ωB97X-D3(BJ) gives the IrF6 + AlCl3 → IrClF5 + AlCl2F TS (ligand exchange, gas phase) (quartet path) a Ir-F distance (breaking bond) of 2.96 Å, a Ir-F Mayer bond order (breaking bond) of 0.05, a Al-Cl distance (breaking bond) of 2.24 Å, a Al-Cl Mayer bond order (breaking bond) of 0.74, a Ir-Cl distance (forming bond) of 3.27 Å and a Ir-Cl Mayer bond order (forming bond) of 0.12.